ZnBi2F12 [P-1, no. 2], nanosheet, 1 ML by HISS+SOC -> ionization energy 12.97 eV
AgZnVO4 [I-4], (100) surface, 12.6 Å film by mBEEF -> ionization energy 7.31 eV
gamma-InSe, nanosheet, 1 ML by r2SCAN+D3(BJ) -> ionization energy 6.24 eV
YO2 [C2/m], (010) surface, 5.6 Å film by LAK -> ionization energy 3.94 eV
Bi2S2Te [R3m, no. 160], nanosheet, number of layers: 2 by rev-vdW-DF2 (remark: doubtful) -> ionization energy 6.50 eV
YAgOSe(11-20) surface [R-3m, no. 166], slab thickness = 5.9 Å by DFT-PBEsol (remark: doubtful: the cells may differ in a second way, such as a distortion that only some of them made, so their differences needn't come from the stated change) -> ionization energy 4.69 eV
CuMoO4-III(010) surface, slab thickness = 4.8 Å by PBEsol+SOC (remark: not the ground state) -> ionization energy 6.90 eV
Ca2NF(001) surface [Fd-3m, no. 227], slab thickness = 9.9 Å by DFT-PBEsol -> ionization energy 2.96 eV
Na4GaI5(100) surface [C2/m, no. 12], slab thickness = 13.1 Å by DFT (r2SCAN) -> ionization energy 5.14 eV
BeZn3S4(100) surface [I-42m, no. 121], slab thickness = 10.5 Å by DFT-PBEsol -> ionization energy 6.40 eV
VSnPtSe6 [Cm, no. 8], nanosheet, 1 ML by DFT (LDA) (remark: doubtful) -> ionization energy 5.29 eV
KGaSe2(001) surface [C2/c, no. 15], slab thickness = 21.4 Å by r2SCAN+rVV10 -> ionization energy 5.56 eV
orthorhombic TlO4Cl(001) surface [Pnma, no. 62], slab thickness = 11.2 Å by HSEsol+SOC -> ionization energy 8.49 eV
HgGeS, (11-20) surface slab, approximately 9 Å thick, with Pb on the outermost Ge sites by DFT-PBEsol -> ionization energy 4.17 eV
RbLaS2(11-20) surface [R-3m, no. 166], slab thickness = 4.3 Å by hybrid DFT (HSE06) -> ionization energy 5.37 eV
ZrI2, S substituting for I (S_I) (site 1 of 2) in a sheet, site fraction 1/24 by r2SCAN+D3(BJ)-ATM (remark: doubtful) -> ionization energy 4.19 eV
NaCuF3(001) surface [Pnma, no. 62], slab thickness = 10.7 Å by hybrid DFT (HSE06) -> ionization energy 8.05 eV
CuCdAlS3(010) surface [Cm, no. 8], slab thickness = 7.6 Å by r2SCAN+D3(BJ)-ATM -> ionization energy 5.44 eV
LaScO3(11-20) surface [P-6m2, no. 187], slab thickness = 17.8 Å by TPSS -> ionization energy 4.84 eV
Cu2GeSSe2(100) surface [Cmc21, no. 36], slab thickness = 5.8 Å by DFT-PBEsol -> ionization energy 5.10 eV
InGaPSb(11-20) surface [P3m1, no. 156], slab thickness = 6.3 Å by DFT (r2SCAN) -> ionization energy 5.11 eV
SrCa2Te3 [Immm], (010) surface, 12.8 Å film by optB88-vdW -> ionization energy 4.79 eV
Ga4Se3S [Cm, no. 8], nanosheet, 1 ML by r2SCAN+D4 (remark: doubtful) -> ionization energy 6.18 eV
SnF3(001) surface [Fm-3m, no. 225], slab thickness = 4.3 Å by HSEsol -> ionization energy 9.06 eV
β-Ge3N4(0001) surface, slab thickness = 7.7 Å by DFT (r2SCAN) -> ionization energy 6.18 eV
MgCd4O5, (001) surface slab, ~9 Å thick by HSE12s (remark: doubtful: this k-mesh is coarse for a metal) -> ionization energy 5.62 eV
CoI3 [C2/m, no. 12], nanosheet, 1 ML by r2SCAN+rVV10 -> ionization energy 5.75 eV
orthorhombic AgAlO2(100) surface, slab thickness = 5.3 Å by HISS+SOC -> ionization energy 6.69 eV
VPt3S2Se6 [Pm, no. 6], nanosheet, number of layers: 2 by HSE12s -> ionization energy 5.66 eV
Ge2SeTe [Pmc21], sheet, 1 layer by hybrid DFT (HSE06) -> ionization energy 4.47 eV
Cd3Se2Te(010) surface [Imm2, no. 44], slab thickness = 13.2 Å by DFT (LDA) -> ionization energy 5.59 eV
CaPtH4(100) surface [Immm, no. 71], slab thickness = 7.7 Å by DFT-PBEsol -> ionization energy 5.25 eV